DFT results

DFT-r2SCAN run on amorphous InGaZnO4 of low density (5.24 g/cm³), Zn atom (bonded to 4 O; 3.49 Å from the defect) at an O vacancy (charge 0; the missing O was bonded to 2 Ga and 1 Zn; nearest metals Ga at 1.4 Å, Ga at 1.6 Å, Zn at 2.2 Å, Ga at 3.3 Å and In at 3.3 Å) (remark: such values missed their lab check; a learned potential made the glass) finished: zinc-67 quadrupolar coupling C_Q = 28.3 MHz, asymmetry parameter η of the electric field gradient tensor = 0.55